Computed values

orthorhombic TiSi (titanium monosilicide) (No. 65)
functional: PBE
electronic DOS in a window of about ±0.2 eV centered on the Fermi energy: 0.596 states/eV per atom
Fermi velocity averaged over the Fermi surface: 4.301 10⁵ m/s

rhombohedral TiAlO3 (No. 161), under uniaxial strain of +2% in the [1-100] direction
functional: PBEsol
electronic DOS in a window of about ±0.2 eV centered on the Fermi energy: 0.506 states/eV per atom
spin polarisation in the vicinity of the Fermi level: 99.70 %
maximum site-projected spin moment: 0.677 μ_B
strain-induced change in total energy: 2.783 meV/atom
axial stress under uniaxial loading (tensile positive): 4.718 GPa

monoclinic Ni3Sn2Sb2 (No. 12), +1% isotropic strain within the (100) plane
functional: PBEsol
electronic DOS in a window of about ±0.2 eV centered on the Fermi energy: 0.429 states/eV per atom
strain-induced change in total energy: 1.837 meV/atom
average in-plane normal stress (+ tensile, − compressive): 1.668 GPa

MnVAs2 (P-3m1)
functional: PBEsol
electronic DOS in a window of about ±0.2 eV centered on the Fermi energy: 0.792 states/eV per atom
Fermi velocity averaged over the Fermi surface: 2.695 10⁵ m/s
spin polarisation in the vicinity of the Fermi level: -16.42 %
maximum site-projected spin moment: 2.401 μ_B

hexagonal TaN (tantalum(III) nitride) (No. 194), (11-20) in-plane biaxial strain of -1.5%, no out-of-plane cell relaxation
functional: RPBE
electronic DOS in a window of about ±0.2 eV centered on the Fermi energy: 0.161 states/eV per atom
Fermi velocity averaged over the Fermi surface: 4.344 10⁵ m/s

cubic HfC (hafnium(IV) carbide) (No. 225), lattice parameters set to TiC values
functional: PBE
electronic DOS in a window of about ±0.2 eV centered on the Fermi energy: 0.126 states/eV per atom
shear modulus (VRH average): 281.9 GPa
Young's modulus (Voigt–Reuss–Hill average): 715.4 GPa
elastic modulus C11: 1115 GPa
elastic modulus C12: 215.8 GPa
elastic modulus C44: 204.3 GPa
experimental value: unstrained HfC (rock salt, Fm-3m): shear modulus 179 GPa; unstrained HfC (rocksalt, Fm-3m): Young's modulus 420 GPa (298 K)

RbWN2F (P4/mmm)
functional: PBEsol
electronic DOS in a window of about ±0.2 eV centered on the Fermi energy: 0.331 states/eV per atom

Si5Ge3Sn2 (R3m), at 2 GPa
functional: r²SCAN
electronic DOS in a window of about ±0.2 eV centered on the Fermi energy: 0.185 states/eV per atom

monoclinic ordered PdGe0.25Si0.75 (No. 6), under uniaxial strain of +2% in the [100] direction, other dimensions fixed
functional: PBEsol
electronic DOS in a window of about ±0.2 eV centered on the Fermi energy: 0.263 states/eV per atom

orthorhombic Si2CGe (No. 31), (001) in-plane biaxial strain of +1.5%, no out-of-plane cell relaxation
functional: GFN1-xTB (tight binding)
electronic DOS in a window of about ±0.2 eV centered on the Fermi energy: 0.046 states/eV per atom
strain-induced change in total energy: 5.864 meV/atom
average in-plane normal stress (+ tensile, − compressive): 3.795 GPa

tetragonal MgLa6Al (No. 123), under uniaxial strain of +3% in the [001] direction
functional: PW91
electronic DOS in a window of about ±0.2 eV centered on the Fermi energy: 1.324 states/eV per atom

hcp Ru (P63/mmc), at 4 GPa
functional: LDA
electronic DOS in a window of about ±0.2 eV centered on the Fermi energy: 0.751 states/eV per atom
Fermi velocity averaged over the Fermi surface: 7.137 10⁵ m/s